r²SCAN+rVV10 run on montroydite (HgO) (space group Pnma), (021) surface, ending in O over 2 Hg finished: surface energy σ = 0.49 J/m^2
HSE06 run on monoclinic HfO2 (space group P21/c), La on Hf's site next to Si on Hf's site (remark: the host may rearrange around La_Hf–Si_Hf(+2); another spin is within 0.1 eV) finished: net magnetic moment of the defect with charge +2 = 3 μB
r²SCAN+U run on Ni-diopside (CaNiSi2O6), (110) surface plane, O-terminated, with Ni beneath finished: outward shift δz of outer O atoms with respect to mid-slab = 0.02 angstrom
DD-RSH-CAM run on ZnRh2O4 (space group Fd-3m, no. 227), point defect H_i finished: E(+/0) - E_VBM = 2.22 eV, E_CBM - E(+/0) = 1.47 eV, E(0/−) - E_VBM = 3.33 eV, E_CBM - E(0/−) = 0.35 eV
r²SCAN run on La3CoGaS7 (11-20) (space group P63, no. 173), terminated by half a plane of S, with half a plane of Co2Ga2S2, half a plane of S, La, 2 S, S, LaS, La, La, LaS, S, 2 S, La and 2 S beneath, from the bulk band edges finished: valence band maximum below the vacuum level = 5.60 eV
r²SCAN run on hexagonal MnPtGa (10-11) (space group P63/mmc, no. 194), terminated by half a plane of Mn, with Ga beneath finished: surface energy σ = 1.53 J/m^2
r²SCAN with HSE06 band edges run on Cu2Al2SeS3 (space group C2, no. 5), point defect V_S, Wyckoff position 4c at (0.25, 0.27, 0.74), growth conditions giving the defect its lowest formation energy (remark: further charges may be stable) finished: defect formation energy E^f for a mid-gap Fermi level = 2.19 eV
r²SCAN run on dolerophanite (Cu2O(SO4)), (11-1) surface plane, terminated by half a plane of Cu, with O, O, S and CuO2 beneath finished: calculated surface gap = 0.42 eV